Simulation summary

Formula	System	Theory	Remark	Result
interstitial H near the interface of amorphous Al2O3 on β-Ga2O3(-201)	0.2 Å into the β-Ga2O3 from interface 1, bonded to 1 O at charge +1, bonded to 3 Al at charge -1	r2SCAN	one site in one model; one charge is only metastable; its depth differs with its charge; the same calculation in HSE06 missed its lab check	(+1/0) trap energy level above the β-Ga₂O₃ valence band (ET − EV) 5.12 eV; (+1/-1) trap energy level above the β-Ga₂O₃ valence band (ET − EV) 3.56 eV
oxygen vacancy (V_O) in the vicinity of the β-Ga₂O₃(-201)/amorphous SiO₂ interface	6.1 Å into β-Ga₂O₃ from interface 2, site bonded to 4 Ga	TASK	one site in one model; a metastable level in HSE06; the same calculation in HSE06 missed its lab check	(+1/0) trap energy level above the β-Ga₂O₃ valence band (ET − EV) 2.02 eV